Simulation summary

Formula	Space group	Case	Functional	ΔE_sub [eV]
GeSi6C	Amm2, No. 38	Sb_Ge, 1 of 4 replaced	r2SCAN+SOC	0.91
BaMgPdZn	R3m	Cd substituting for Mg, 1 in 8	PBEsol	0.02